Crystal & System & Functional & Remark & Indium-115 quadrupolar coupling C_Q [MHz] \\
\hline
amorphous-phase InGaZnO$_4$ & In atom (bonded to 5 O; to 6 O without the defect; 2.45 Å from the defect) at an O vacancy holding one H (charge +1; as H on metal; the missing O was bonded to 1 In, 1 Ga and 1 Zn; nearest metals Zn at 2.0 Å, Ga at 2.0 Å, In at 2.5 Å, Ga at 2.7 Å and Ga at 3.1 Å) & HSE06 on r²SCAN geometries & such values missed their lab check, which had only other elements; a learned potential made the glass & 262 \\